rMS-RPBEl gives I substituting for Se in NaAlSe2 (C2/c) (1 in 16) a total spin moment ms of the cell of 0.999 μ_B and a highest spin moment of any atom of 0.203 μ_B. LDA predicts that a neutral Ba vacancy (site 1 of 2) in BaWN3 (P1) (30-atom cell) (remark: doubtful: the moment doesn't fit the electron count, so bands are partly filled on this k-mesh) has a total spin moment ms of the cell of 0.963 μ_B and a highest spin moment of any atom of 0.331 μ_B.